At the r2SCAN+rVV10//rev-vdW-DF2 level, NH3* + O* → NH2* + OH* on Ru(10-11) (remark: not checked against measurements) shows a reaction energy (each species adsorbed separately) of 0.05 eV.
According to RPBE//rev-vdW-DF2, the reaction C2H6* → 2 CH3* on Si-terminated MnP-type RhSi(011) (axes b < a < c) (remark: not checked against measurements) has a reaction energy (each species adsorbed separately) of -0.74 eV.
According to optB88-vdW//rev-vdW-DF2, the reaction Cu(P(CH3)3)* → Cu* + P(CH3)3* on Al-terminated θ-CuAl2(001) precovered with 10.9 Al per nm² (1.46 nm² cell) (remark: this method puts whole depositions too far uphill) has a reaction energy (each species adsorbed separately) of 0.12 eV.
At the optB88-vdW//rev-vdW-DF2 level, the dissociation of adsorbed CHCHCCH into adsorbed CHCCHC and H on Ir(211) (remark: not checked against measurements) shows a reaction energy (each species adsorbed separately) of 0.02 eV.